Simulation summary

With r²SCAN with HSE06 band edges, we obtain for FMg2N [I41/amd, #141] a p type limit above valence band of 1.21 eV and a n type limit below conduction band of -0.13 eV.